{"compound": "orthorhombic MnFeNb4O12", "space_group": "P2_12_12", "method": "r²SCAN+U", "formation enthalpy [eV/atom]": -2.79}
{"compound": "orthorhombic TiIrSi", "space_group": "Pnma", "system": "isolated Sb impurity", "method": "r2SCAN", "solution energy of Sb [eV]": 0.78, "heat of solution of antimony at its solubility limit [eV]": 1.67, "volume change per Sb solute atom [Å^3]": 10.0}
{"compound": "tetragonal CoPdP", "space_group": "P4/nmm", "system": "(102) facet, spin polarization neglected", "method": "r2SCAN", "vacuum work function [eV]": 4.87}
{"compound": "trigonal Mo2Te3Se", "space_group": "P3m1", "method": "HSE06", "calculated band gap [eV]": 0.99}
{"compound": "zinc-blende MgSe", "space_group": "F-43m", "method": "the study of doping limits (r²SCAN+rVV10, against HSE06's band edges)", "E_F − E_V at the p-type doping limit [eV]": 0.41, "depth of the n-type pinning level below the bottom of the conduction band [eV]": -0.70}
{"compound": "rhombohedral Rb2Zn3F8", "space_group": "R-3m", "system": "(11-20) facet", "method": "r²SCAN+rVV10", "remark": "perhaps lowered by a distortion", "surface energy [J m⁻²]": 0.45}
{"compound": "rhombohedral Cr8Mo7SbF48", "space_group": "R-3", "method": "r²SCAN+U", "magnetization M [Bohr magnetons per atom]": 0.05}
{"compound": "tetragonal MgZn3Se4", "space_group": "I-42m", "system": "(110) facet", "method": "band alignment in G0W0 (on r²SCAN's bands)", "ionization energy (G0W0) [eV]": 7.14, "EA (G0W0) [eV]": 3.95}
{"compound": "orthorhombic HgZn2S3", "space_group": "Fdd2", "system": "(010) facet", "method": "the study of adsorption in HSE06 (starting from r²SCAN's structures)", "E_ads(H) from HSE06 [eV]": 0.89}
{"compound": "cubic ThRhSb", "space_group": "F-43m", "method": "DD-r²SCANH with spin-orbit coupling", "DD-r2SCANH minimum direct gap minus fundamental gap [eV]": 0.39}
{"compound": "1T-tantalum(IV) selenide", "space_group": "P-3m1", "system": "scheme: MBD-FI, parts: layers", "method": "HSE06 without dispersion (on r²SCAN+rVV10's structures)", "exfoliation energy (HSE06, no vdW correction) [meV/Å^2]": 2.5}
{"compound": "monoclinic Cd3Ta2O8", "space_group": "C2/c", "method": "an optimally tuned hybrid (PBE-based, with a spin-orbit correction)", "calculated difference between the minimum direct gap and the fundamental gap with the optimally tuned hybrid functional [eV]": 0.06}